Calculated properties

- V2Cd3O8 [Cmce, #64]: HSE ω_max(Γ) in HSE06 without LO-TO splitting 914 1/cm, HSE06-calculated scattering efficiency S of the strongest Raman band above 50 cm⁻¹ 233.6 10⁻⁹ per cm and steradian, HSE06 differential Raman cross section per unit volume summed over all non-LO lines above 50 cm⁻¹ 734.9 10⁻⁹ per cm and steradian, strongest-peak-to-total Raman area ratio A_peak/A_total (HSE06) 32 %, dominant Raman peak frequency from the HSE06 hybrid functional 891 1/cm
- NiSeO4 [Cmcm, #63]: HSE ω_max(Γ) in HSE06 without LO-TO splitting 971 1/cm, IR intensity of the strongest mode (HSE06) 780 km/mol per formula unit, volume-normalised total infrared band strength at the HSE06 level 39.98 km/mol per Å³, HSE06 intensity of the strongest IR band as a share of the total IR intensity 27 %, position of the strongest IR peak (HSE06) 785 1/cm
- chalcopyrite MgGeAs2: HSE ω_max(Γ) in HSE06 without LO-TO splitting 295 1/cm, IR intensity of the strongest mode (HSE06) 666 km/mol per formula unit, volume-normalised total infrared band strength at the HSE06 level 9.60 km/mol per Å³, HSE06 intensity of the strongest IR band as a share of the total IR intensity 70 %, position of the strongest IR peak (HSE06) 295 1/cm
- AlCd2AgS4 [Cm, #8]: HSE ω_max(Γ) in HSE06 without LO-TO splitting 461 1/cm, IR intensity of the strongest mode (HSE06) 437 km/mol per formula unit, volume-normalised total infrared band strength at the HSE06 level 13.37 km/mol per Å³, HSE06 intensity of the strongest IR band as a share of the total IR intensity 17 %
- Ag2GeTeSe2 [Cmc21, #36]: HSE06+D3 ω_max(Γ) in HSE06 without LO-TO splitting 310 1/cm, HSE06 intensity of the strongest IR band as a share of the total IR intensity 24 %, IR intensity of the strongest mode (HSE06) 165 km/mol per formula unit, volume-normalised total infrared band strength at the HSE06 level 4.29 km/mol per Å³
- YMg2Cr3S8 [R-3m]: HSE ω_max(Γ) in HSE06 without LO-TO splitting 376 1/cm, IR intensity of the strongest mode (HSE06) 1328 km/mol per formula unit, volume-normalised total infrared band strength at the HSE06 level 19.47 km/mol per Å³, HSE06 intensity of the strongest IR band as a share of the total IR intensity 24 %
- Ag3Se4Cl [R3m]: HSE ω_max(Γ) in HSE06 without LO-TO splitting 265 1/cm, HSE06-calculated scattering efficiency S of the strongest Raman band above 50 cm⁻¹ 1849.4 10⁻⁹ per cm and steradian, HSE06 differential Raman cross section per unit volume summed over all non-LO lines above 50 cm⁻¹ 9191.8 10⁻⁹ per cm and steradian, strongest-peak-to-total Raman area ratio A_peak/A_total (HSE06) 20 %
- CuI2O6 [P21, #4]: HSE ω_max(Γ) in HSE06 without LO-TO splitting 841 1/cm, IR intensity of the strongest mode (HSE06) 1170 km/mol per formula unit, volume-normalised total infrared band strength at the HSE06 level 37.53 km/mol per Å³, HSE06 intensity of the strongest IR band as a share of the total IR intensity 23 %, position of the strongest IR peak (HSE06) 764 1/cm
- Sr2P2S6 [R-3]: HSE06+D3 ω_max(Γ) in HSE06 without LO-TO splitting 628 1/cm, HSE06 intensity of the strongest IR band as a share of the total IR intensity 56 %, IR intensity of the strongest mode (HSE06) 739 km/mol per formula unit, volume-normalised total infrared band strength at the HSE06 level 11.41 km/mol per Å³, position of the strongest IR peak (HSE06) 628 1/cm
- NiZnLa2O6 [R-3, #148]: HSE ω_max(Γ) in HSE06 without LO-TO splitting 687 1/cm, IR intensity of the strongest mode (HSE06) 2112 km/mol per formula unit, volume-normalised total infrared band strength at the HSE06 level 73.59 km/mol per Å³, HSE06 intensity of the strongest IR band as a share of the total IR intensity 25 %, position of the strongest IR peak (HSE06) 596 1/cm